{"compound": "the reaction Mo(C6H6)2* → Mo(cyclo[CCHCHCHCHCH])(C6H6)* + H* on Si-terminated tetragonal MoSi2(112) precovered with 4.8 I per nm²", "system": "1.65 nm² cell", "method": "r2SCAN+rVV10//rev-vdW-DF2", "remark": "the same calculation in rev-vdW-DF2 missed its lab check on clean surfaces' barriers; the surface itself rearranges; the layer rearranges into a higher form than its reference, and a lower one may exist; any barrier to entering the layer is left out; only an estimate, as no saddle converged", "transition-state energy referenced to the vapor-phase reactant [eV]": -0.27}